Simulation summary

When BaSe₃S₄ (P3, no. 143) is calculated with r2SCAN+rVV10, the heat of formation is -0.58 eV/atom.
When SnGe3As4 (P-6m2) is calculated with r2SCAN+rVV10, the net magnetic moment μ is 0.00 μB/atom.